{"compound": "bare W(110) surface", "system": "reaction [Cl]* + Hf(NMe2)4 → NMe2* + [Cl]Hf(NMe2)3 (Hf(NMe2)4 = tetrakis(dimethylamido)hafnium) at a full inhibitor layer of chlorotrimethylsilane (bound by SiMe3Cl → SiC3H9* + Cl*; 2.0 per nm²), surface cell area 1.48 nm², p = 10 Pa", "method": "transition-state theory on rev-vdW-DF2//r2SCAN+rVV10", "remark": "not checked against measurements; from a constrained structure, not a true saddle; with estimated vibrations", "log10 of the rate constant of the reaction from the adsorbed state in s⁻¹ (250 °C)": -3.9}
{"compound": "gas-phase reaction SeH(hmds) → Se + SiMe3(NHSiMe3)", "system": "hmds: bis(trimethylsilyl)amido", "method": "r2SCAN-D4//PBE0-D3(BJ)", "remark": "not checked against measurements; the products need a change of spin", "activation enthalpy at 298 K (one step) [kJ/mol]": 129.7}
{"compound": "gaseous Se(CF3)Cl", "system": "name: chloro(trifluoromethyl)selenium", "method": "binary-encounter-Bethe (BEB) theory on Hartree-Fock orbitals with an ωB97M-V threshold", "remark": "not checked against measurements", "total electron-impact ionization cross section at 10 eV [Å²]": 0.0241, "total electron-impact ionization cross section at 12 eV [Å²]": 0.377, "total electron-impact ionization cross section at 15 eV [Å²]": 1.11, "total electron-impact ionization cross section at 20 eV [Å²]": 2.89, "total electron-impact ionization cross section at 30 eV [Å²]": 6.04, "total electron-impact ionization cross section at 50 eV [Å²]": 9.16}
{"compound": "amorphous multicomponent oxide with In, Ga and Zn cations in a mole ratio of 2:3:1", "system": "Zn atom (bonded to 4 O; 2.27 Å from the defect) at an O vacancy (charge +2; the missing O was bonded to 1 In, 2 Ga and 1 Zn; nearest metals Ga at 1.9 Å, Ga at 2.2 Å, Zn at 2.3 Å, In at 2.7 Å and Ga at 3.0 Å)", "method": "HSE06 on r2SCAN geometries", "remark": "such values missed their lab check; a learned potential made the glass", "quadrupole coupling C_Q of ⁶⁷Zn [MHz]": -32.5}